We ran r2SCAN on ScTiRu₂ intermetallic in Fm3̄m and found that its crystal density is 8.03 g/cm3, its E_compound − E_competing phases is 23 meV per atom, its cohesive energy is 6.03 eV atom⁻¹ and its DOS(EF) is 0.50 per eV per atom.
When CoFeS₄ (cobalt iron sulfide) in P2₁/c is calculated with r2SCAN, the atomic volume is 14 Å³ per atom.